DFT results

r²SCAN run on ThVO4 [I4_1/amd] finished: cell volume per atom = 14.6 Å^3/atom
r²SCAN run on CaNb4Pd2 [P4/mmm] finished: cell volume per atom = 18.5 Å^3/atom